Calculated properties

Calculations on a sheet of InGaS2 (two layers, turned 180°, S over In) with HSE06 hybrid DFT (remark: doubtful) yield an electron affinity χ of 4.4 eV. With HSE06@PBE, we obtain for a sheet of Bi2Te3 (two layers, parallel, Te over a deeper Te) an electron affinity χ of 4.2 eV. Calculations on a sheet of InGaTe2 (two layers, parallel, Te over Te) with PBEsol+D3 (remark: doubtful) yield an electron affinity χ of 4.0 eV. With DFT-LDA, we obtain for a sheet of tungsten telluride (two layers, turned 180°, Te over W) an electron affinity χ of 3.9 eV. Calculations on a sheet of VPO3 with PBE+D3(BJ) (remark: doubtful: a missing or small moment may come from starting with too little spin, or none) yield an electron affinity χ of 4.8 eV. With DFT (PBE), we obtain for a sheet of In2TeSe (two layers, parallel, Se over Te) (remark: doubtful) an electron affinity χ of 4.1 eV. Calculations on a sheet of InGaSTe with DFT-LDA (remark: doubtful) yield an electron affinity χ of 4.1 eV. With PBE+D3(BJ), we obtain for a sheet of Ga2TeSe (remark: doubtful) an electron affinity χ of 3.8 eV. With HSE06 hybrid DFT, we obtain for a sheet of BiSbTe3 (remark: doubtful) an electron affinity χ of 4.1 eV. With rev-vdW-DF2, we obtain for a sheet of MoSSe (remark: doubtful) an electron affinity χ of 3.9 eV. Calculations on a sheet of WSeTe (two layers, parallel, Te over Se) with PBE+D3(BJ) (remark: doubtful) yield an electron affinity χ of 4.4 eV. Calculations on a sheet of InSbTe3 (two layers, turned 180°, Te over Sb) with PBE+D3 (remark: doubtful) yield an electron affinity χ of 4.2 eV. With DFT-LDA, we obtain for a sheet of ScSbSe2Te (two layers, turned 180°, Te over Se) (remark: doubtful) an electron affinity χ of 4.2 eV. With DFT-LDA, we obtain for a sheet of zirconium(IV) sulfide (two layers, turned 180°, S over S) an electron affinity χ of 5.8 eV. With r²SCAN+D3(BJ), we obtain for a sheet of Bi2Se2Te (two layers, turned 180°, Se over Se) an electron affinity χ of 4.7 eV. With PBEsol+D3, we obtain for a sheet of BiSbSeTe2 (two layers, parallel, Te over Se) (remark: doubtful) an electron affinity χ of 4.6 eV. With HSE06@PBE, we obtain for a sheet of InSe (two layers, parallel, Se over Se) an electron affinity χ of 4.3 eV. With DFT-LDA, we obtain for a sheet of WS2 (two layers, parallel, S over W) (remark: doubtful) an electron affinity χ of 4.2 eV. With HSE06@PBE, we obtain for a sheet of tin(IV) sulfide (two layers, turned 180°, S over S) an electron affinity χ of 5.1 eV. Calculations on a sheet of SnSb2Te4 with r2SCAN meta-GGA yield an electron affinity χ of 4.2 eV. With HSE06@PBE, we obtain for a sheet of cadmium(II) iodide (two layers, parallel, I over I) an electron affinity χ of 3.6 eV. With revPBE+D3, we obtain for a sheet of SnSSe (two layers, parallel, Se over Se) (remark: doubtful) an electron affinity χ of 5.8 eV. With PBE+D3(BJ), we obtain for a sheet of PtSeTe (two layers, parallel, Te over Se) (remark: doubtful) an electron affinity χ of 5.0 eV. With optB86b-vdW, we obtain for a sheet of molybdenum ditelluride (two layers, turned 180°, Te over a hollow) an electron affinity χ of 4.0 eV.